With r²SCAN, we obtain for 9R-BaGeO3 (space group R-3m) an average electron effective mass of 0.34 m_e.
Calculations on cubic In2CoSn (space group F-43m) with r²SCAN yield a density of states within about 0.2 eV of the Fermi energy of 0.943 states/eV per atom and an average Fermi velocity of 4.152 10⁵ m/s.